Computed values

formula; symmetry; case; functional; absorption coefficient at 480 nm on HSE06's bands [per μm]; electronic permittivity by independent particles on HSE06's bands
ilmenite-type CuO3V; R-3, rhombohedral; wavelength: 480; HSE06 with independent particles; 53.99; 11.02